Computed values

Si(100)-(2×1), with one F on each dimer atom, etch step (*Si)2(*SiF)Si• + CH3Cl(g) → (*Si)2(*SiF)SiCl + CH3(g) (the dangling bond taking Cl from CH3Cl), 1.18 nm² cell / r²SCAN+rVV10 (remark: this method missed its lab check on barriers; semilocal DFT tends to lower or remove radicals' barriers) / energy barrier from the adsorbed reactants to the transition state 0.31 eV / relative TS energy (separated reactants = 0) -0.08 eV / reverse barrier height measured from the adsorbed product state 0.55 eV / ΔE_overall (maximum of later-state minus earlier-state energy, incl. desorption) 0.31 eV
α-cristobalite SiO2(101) surface with a single-silanol density of 4.9 nm⁻², reaction O-Ta(NMe2)4* + H → O-Ta(NMe2)3(NMeCH2)* + H2 (hydrogen abstraction by a radical; following O-H* + Ta(NMe2)5 → O-Ta(NMe2)4* + HNMe2; the grafted Ta is bonded to one O of the surface), in-plane supercell area 1.63 nm² / r²SCAN+rVV10 (remark: not checked against measurements) / activation barrier from the adsorbed state 0.01 eV / saddle-point energy relative to the separated reactants -0.08 eV / activation energy of the reverse reaction starting from the adsorbed products 0.77 eV / ΔE‡_overall, largest rise from any state to a subsequent one, desorption step included 0.03 eV